## AgAuTe (No. 12)
DFT (r2SCAN) results
remark: doubtful: it relaxed to a cell whose proportions differ from the given one's by over 8%
formation energy: -0.10 eV/atom